First-principles data

* α-cristobalite SiO2(101) with 4.9 single Si-OH groups per nm², reaction O-Ni(dmap)* + H2O → O-Ni(OH)* + Hdmap (co-reactant's ligand exchange; following O-H* + Ni(dmap)2 → O-Ni(dmap)* + Hdmap; the grafted Ni is bonded to one O of the surface; dmap = 1-dimethylamino-2-propoxo), 1.63 nm² cell: r2SCAN+rVV10 (remark: the reference surface isn't in its lowest form; the reference surface relaxed to a lower form) Bader charge of the reacting Ni atom at the transition state 1.27 e, Bader charge of the reacting N atom at the transition state -1.04 e, Bader charge of the reacting H atom at the transition state 0.63 e
* hafnon (hafnium silicate), complex formed by a silicon-on-hafnium antisite and an interstitial hydrogen atom (Si_Hf–H_i), charge +1, atom: Si with 5 O at 1.69 to 1.96 Å and 1 Si at 2.53 Å, part of the defect: r2SCAN meta-GGA Bader charge of Si (ground state) 3.20 e, change in the Bader charge of Si (from the perfect crystal) 0.01 e
* HZO in No. 7, complex formed by a carbon atom occupying an oxygen lattice site and a scandium atom occupying a hafnium lattice site (C_O–Sc_Hf), polar orthorhombic phase, Hf and Zr in alternate (001) planes, charge +2, spin 1/2, on the O site with 1 Hf and 2 Zr at a mean 2.11 Å, about C1 symmetry, nucleus: Zr with 7 O at 2.09 to 2.26 Å, 3.21 Å from the atom with the most spin: PBEsol on HSE06 geometries net spin on the atom (in its Voronoi cell) 0.011 electrons
* post-reaction complex of the ligand exchange NbHF4 + AlH3 → NbH2F3 + AlH2F in the gas phase, singlet: ωB97X-D3(BJ) entropy at 298 K and 1 bar relative to the separated reactants -139.6 J/(mol K), Nb-Al distance (additional bond between the two reactants) 2.90 Å, Nb-Al Mayer bond order (additional bond between the two reactants) 0.28, Nb-H distance (additional bond between the two reactants) 1.87 Å, Nb-H Mayer bond order (additional bond between the two reactants) 0.54, F-Al distance (additional bond between the two reactants) 1.77 Å
* h-boron nitride in No. 194, complex formed by a carbon atom occupying a nitrogen lattice site and an oxygen atom occupying a nitrogen lattice site (C_N–O_N), at the measured lattice, charge +1, spin 1/2, about Cs symmetry, nucleus: C with 3 B at 1.49 to 1.52 Å, part of the defect and with the most spin: r2SCAN on HSE06 geometries net spin on the atom (in its Voronoi cell) 0.575 electrons
* a-InGaO (In:Ga = 1:2), Ga atom (bonded to 5 O at 1.88 to 2.17 Å), defect-free, quenched sample 5: r2SCAN meta-GGA (remark: such values missed their lab check; a learned potential made the glass) quadrupole coupling C_Q of ⁷¹Ga 24.9 MHz, field-gradient asymmetry η 0.30
* Si vacancy near the interface of a SiO2 layer on 4H-SiC(1-100), 3.7 Å into the 4H-SiC from interface 1, at a site bonded to 4 C: HSE06 hybrid DFT (remark: one site in one model; the defect moves or rebonds away from this site; this method missed its lab check) isotropic C-13 hyperfine coupling of the atom with the most spin (charge state +1) 116.1 MHz
* clean Ru(0001) surface, C atom (bonded to H and 2 C, and to Ru of the surface; C-C 1.43 to 1.46 Å, C-surface Ru 2.22 Å) of intact adsorbed Ru(acac)3, coverage 0.63 per nm²: RPBE ΔSCF on r2SCAN+rVV10 geometries (remark: not checked against measurements; partly dissociated, with a bond stretched by over 18%) core-level C 1s binding-energy shift (relative to C bonded to 4 H in gaseous CH4, after adding the adsorbate-free surface's work function) -1.95 eV
* amorphous Si3N4 at surface coverages of 4.3 nm⁻² for NH2 and 4.3 nm⁻² for NH, band of the rock of CH3 bonded to Si (mixed with the antisymmetric Si-N stretch of N bonded to three Si; skeletal bend at Si bonded to three C and N; the 2nd highest in wavenumber of 4 such; one mode per cell) at the reacting site after the step N-H* + SiMe3(NMe2) → N-SiMe3* + HNMe2, 1.2 nm² cell: r2SCAN+rVV10 (remark: such values missed their lab check in r2SCAN+rVV10; one small patch, and a learned potential made the glass; the product may have lower forms) harmonic wavenumber 792 cm-1
* Ga3AlP4 in No. 215, tin atom occupying a phosphorus lattice site (Sn_P), an ordered alloy, with the pure elements as reservoirs: HSE06 hybrid DFT (remark: not checked against measurements) formation energy with Fermi level in mid gap 2.62 eV, most stable charge with Fermi level in mid gap -1 e, formation energy with Fermi level at valence band top (charge +1) 2.64 eV, formation energy with Fermi level at valence band top (charge 0) 3.03 eV, formation energy with Fermi level at valence band top (charge -1) 3.77 eV
* adsorbed CH4 on the Si-terminated (111) surface of C54-phase TiSi2 at a CH3 precoverage of 10.3 nm⁻², 1.36 nm² cell: rev-vdW-DF2 (remark: this method missed its lab check on clean surfaces; the surface itself rearranges; the layer rearranges into a lower form than its reference; the layer has a lower arrangement that the search missed; may include a further rebuilding of the surface) adsorption energy (negative if bound) -0.14 eV, change in adsorption energy from the clean surface (positive if weaker) -0.01 eV
* nickel disilicide in No. 225, lithium atom occupying a silicon lattice site (Li_Si): r2SCAN meta-GGA Bader charge of Li 0.83 e, magnetic moment of Li 0 μB, relaxation volume -4.9 Å³, shortest Li-Ni distance 2.43 Å, shortest Li-Si distance 2.63 Å
* amorphous In-Ga-Zn-O (In:Ga:Zn = 2:3:1), O atom (bonded to 1 In, 1 Ga and 1 Zn at 1.90 to 2.09 Å), defect-free, quenched sample 6: r2SCAN meta-GGA (remark: such values missed their lab check; a learned potential made the glass) quadrupole coupling C_Q of ¹⁷O 3.72 MHz, field-gradient asymmetry η 0.09
* (0001) face of 4H-SiC with one OH bound to each top Si atom, reaction O-H* + Ti(NMe2)4 → O-Ti(NMe2)3* + HNMe2 (first ligand exchange), 0.98 nm² cell: HSE06-D3(BJ)//r2SCAN+rVV10 (remark: not checked against measurements; includes a rearrangement after desorption; on the hexagonally stacked one of this polytype's two terraces) desorption energy of the gaseous product -0.42 eV
* H interstitial in amorphous Ga-Sn-Zn-O (Ga:Sn:Zn = 1:2:4), mean over sites: HSE06 + transition-state theory with r2SCAN prefactors (remark: a learned potential made the glass; not checked against measurements) log10 of the lowest-barrier hop's rate per second (charge +1, the proton moves to another O, at 100 °C) 4.2, log10 of the lowest-barrier hop's rate per second (charge +1, the proton moves to another O, at 250 °C) 6.8, log10 of the lowest-barrier hop's rate per second (charge +1, the proton moves to another O, at 400 °C) 8.2
* monoclinic zirconia in No. 14, complex formed by a tantalum atom occupying a zirconium lattice site and an oxygen interstitial (Ta_Zr–O_i), charge -1, atom: O with 1 Ta at 2.02 Å, 2 Zr at 2.16 to 2.25 Å and 5 O at 2.31 to 2.60 Å, part of the defect: HSE06 ΔSCF on r2SCAN geometries (remark: such values missed their lab check) core-level O 1s binding-energy shift (relative to the mean over O's sites in the perfect crystal) -0.87 eV
* amorphous In-Ga-Zn-O (In:Ga:Zn = 10:1:1), In atom (bonded to 6 O at 2.01 to 2.40 Å), defect-free, quenched sample 7: HSE06 on r2SCAN geometries (remark: such values missed their lab check, which had only other elements; a learned potential made the glass) quadrupole coupling C_Q of ¹¹⁵In 266 MHz
* one O atom on free-standing monolayer 1H-MoS2 with two S vacancies, one in each face and as close as they can be, at the transition state for passing through: r2SCAN+rVV10 (remark: bonds of the sheet break open) net spin moment 2 μB
* MgO in Fm-3m, Hf on Mg's site, charge 0, spin 1, about C2h symmetry, nucleus: Mg with 6 O at 2.10 to 2.18 Å, 2.95 Å from the atom with the most spin, mean of 2 alike: PBEsol on HSE06 geometries (remark: another electronic state than HSE06's; not a gapped ground state in this method; the isotropic part lacks core polarization) isotropic ²⁵Mg hyperfine coupling a -5.42 MHz, axial ²⁵Mg hyperfine coupling b (A∥ = a + 2b) -0.25 MHz
* molybdenum phosphide in No. 187, F bound to the P vacancy, F next to 6 Mo and 1 P, including the vacancy's formation, F taken from HF with release of H2, removed P referred to the pure element: r2SCAN+rVV10 on rescaled r2SCAN geometries (remark: not checked against measurements) solution energy (without zero-point energy) 3.82 eV, solution energy (with zero-point energy from r2SCAN) 3.75 eV
* HfO2(-111) (monoclinic, fluorinated, 18.3 F/nm²), one impact of a neutral 50 eV Kr atom, incident along the normal, on a line that passes 1.14 Å from F 1.0 Å above the top and 1.30 Å from Hf 0.5 Å below the top, slab at 0 K, at the moment of the greatest force on the projectile: r2SCAN+rVV10 on r2SCAN geometries (remark: not checked against measurements; one trajectory, not a mean) potential energy (relative to the slab at rest and the projectile far away) 20.41 eV
* amorphous In-Ga-Zn-O (In:Ga:Zn = 3:1:1), O atom (bonded to 3 In and 1 Ga; to 2 In and 1 Ga without the defect; 3.04 Å from the defect) at an O vacancy holding one H (charge -1; as H on metal; the missing O was bonded to 2 In and 2 Zn; nearest metals Zn at 1.7 Å, Zn at 1.9 Å, In at 2.4 Å, Zn at 2.5 Å and Ga at 3.2 Å): HSE06 on r2SCAN geometries (remark: such values missed their lab check; a learned potential made the glass; it may ionize in a larger cell; metals trap two of the electrons, and in HSE06 such forms are almost never as stable as charge +1; includes a lasting rearrangement of the glass) quadrupole coupling C_Q of ¹⁷O 3.85 MHz
* Hf(NEtMe)4 adsorbed on a free monolayer of WS2, coverage 0.72 per nm², intact: r2SCAN+rVV10 (remark: not checked against measurements) adsorption energy (negative if bound) -0.83 eV
* F-substituted TiO2-terminated tetragonal SrTiO3(001), initially bare, with 2.5 O per nm² each swapped for 2 F, 1.21 nm² cell: r2SCAN+rVV10 mean Bader charge before the modification (surface Ti bonded to 1 F of the added atoms) 2.29 e, mean Bader charge after the modification (surface Ti bonded to 1 F of the added atoms) 2.28 e, mean length of the intact back bonds to O before the modification (surface Ti bonded to 1 F of the added atoms) 1.946 Å, mean length of the intact back bonds to O after the modification (surface Ti bonded to 1 F of the added atoms) 1.876 Å
* Se-for-anion substituted P42/nmc ZrO2, 1.56% of the anion sites, stress-free, Zr32O63Se cell: r2SCAN+rVV10 (remark: this method missed its lab check) energy relative to the polar Pca21 phase 39.2 meV per formula unit
* transition state for C diffusion into Al-terminated Al3Ti(110), 1.4 C atoms/nm², between its most stable site on the surface and that up to 2.15 Å deep: rev-vdW-DF2 height of C above the clean surface's top atoms -0.67 Å, distance from C to the nearest Al 1.94 Å, distance from C to the nearest Ti 1.98 Å, Bader charge of C -2.62 e
* HNMe2 adsorbed on Ge(111), with one H on each top Ge atom, coverage 0.80 per nm², intact: rev-vdW-DF2//r2SCAN+rVV10 (remark: not checked against measurements) adsorption energy (negative if bound) -0.26 eV
* Mn at the Rh(111)/Ti(0001) coincidence interface, one solute atom per 1.00 nm², matched at 16:13 surface cells, rotated by 13.9°, Ti strained by 1.6% and 1.6%: DFT (PBEsol) (remark: not checked against measurements; an idealized interface, with no sites tried inside the Ti) segregation energy from a substitutional site in bulk Rh (negative if bound) (most stable site) 0.06 eV
* gaseous Ti(NMe2)3(O2CH)⁻, doublet, anion of: tris(dimethylamido)(formato)titanium: ωB97X-D3(BJ) Hirshfeld charge on the Ti atom 0.43 e, Hirshfeld charge on each dimethylamido ligand -0.34 e, Hirshfeld charge on the formato ligand -0.40 e, Hirshfeld spin population on the Ti atom 0.90, Hirshfeld spin population on each dimethylamido ligand 0.04, Hirshfeld spin population on the formato ligand 0.03
* the reaction Zr(CH3CH(CH2)CH3)CpCl2* → Zr(CH3C(CH2)CH3)CpCl2* + H* on Al-terminated D023-ZrAl3(110): rev-vdW-DF2 (remark: this method missed its lab check; the barrier may be too low, as DFT didn't follow the whole path) activation barrier from the adsorbed reactant 0.49 eV
* the aqueous cleavage of the Al-O bond of Al(OH)2(H2O)-OSi(OH)3 (a cluster model of a silicate of Al) by water (helped by NH3), 3 further explicit waters, etchant at 1 mol/L, hydrolysis: LC-ωPBE-D3(BJ)/SMD//B3LYP-D4 (remark: this method missed its lab check; includes the metal's uptake of water; the metal may hold too few waters; forms with a further bridge, which can be much lower, were left out) Gibbs energy of the transition state relative to the separated reactants (Al-O breaks and H transfer, 25 °C) 28.8 kJ/mol
* p(2×2) asymmetric-dimer phase of clean Si0.5Ge0.5(100), surface Si atom (bonded to 2 Si and Ge, and to Cl of the adsorbate; 0.7 Å below the adsorbate-free surface's top heavy atom) beside reacted AlMe2Cl (split into CH3AlCl (on Ge and Si) and CH3 (on Si)), coverage 0.82 per nm²: HSE06 ΔSCF on r2SCAN+rVV10 geometries (remark: its lab check passed, but had no case like this; one random arrangement of the alloy; other products may be lower) core-level Si 2p3/2 binding energy (from the vacuum level of the adsorbate-free surface, calibrated to one measured line) 105.09 eV, core-level Si 2p3/2 binding-energy shift (relative to the substrate's own line) 0.86 eV